Calculated properties

DFT (PBEsol) predicts that ordered Mg$_{0.5}$Cd$_{0.5}$Te (space group Amm2, no. 38) (uniaxially strained by +1% along [010]) has a theoretical band gap of 1.37 eV. DFT (PBEsol) predicts that Al$_2$BaO$_8$Zr$_2$ (space group P$\bar{3}$, no. 147) has an elastic Debye temperature of 320.7 K. PET-OMAD-S (machine-learned potential) gives SnPTe3 (space group Pm) (Pm order with 67% unlike pairs) an energy relative to the P21/m order of 19.29 meV/atom. DFT (r2SCAN) predicts that CuFeS$_3$ (space group R$\bar{3}$, no. 148) (remark: doubtful: it includes the strain energy of another functional's geometry) has a formation energy of -0.23 eV/atom.